Computed values

Q: What does PBE0-D3(BJ) give for gaseous [AlMe2I]2?
A: The dipole moment is 0.00 D, the HOMO energy is -7.42 eV, the theoretical HOMO-LUMO gap is 6.91 eV, the zero-point energy is 382.2 kJ/mol, the standard entropy at 298 K is 548 J/(mol K) and the harmonic wavenumber of the strongest infrared band is 719 cm-1.

Task: estimate the PBE0-D3(BJ) result for gaseous ZrMe(NMe2)3.
Answer: dipole moment 1.52 D, HOMO energy -6.00 eV, theoretical HOMO-LUMO gap 5.67 eV, zero-point energy 729.2 kJ/mol, standard entropy at 298 K 570 J/(mol K) and harmonic wavenumber of the strongest infrared band 2968 cm-1

Task: estimate the ωB97M-V without VV10//ωB97X-D3(BJ) result for gaseous Zr(NH2)2(NMe2) (name: diamido(dimethylamido)zirconium).
Answer: dipole moment 0.30 D

Q: What does ωB97M-V without VV10//ωB97X-D3(BJ) give for gaseous PhNHMe (name: N-methylaniline)?
A: The dipole moment is 1.71 D and the mean static electronic polarizability is 14.1 Å³.